Formula & Symmetry & System & Method & Minimum P-Pt distance [angstrom] & Minimum P-Al distance [angstrom] & off-center displacement of P from the vacancy at the nearest ideal Al site [angstrom] \\
\hline
Al2 Pt1 & Fm-3m, No. 225 & V_Al–P complex, P next to 4 Pt and 6 Al & r2SCAN & 2.48 & 2.98 & 0.00 \\